First-principles data

crystal & space group & system & method & largest single-site spin moment (m_max) [Bohr magnetons] \\
\hline
CrI3 & - & sheet & WC & 2.780 \\
cubic Li4NiF7 & #216 & - & r2SCAN & 1.937 \\